When B2 AgMg (Pm-3m) (uniaxially strained by +1.5% along [110]) is calculated with PET-OMAD-S (machine-learned potential) (remark: without LO-TO splitting), the highest phonon wavenumber at q = 0 (without LO–TO splitting) is 214 cm⁻¹.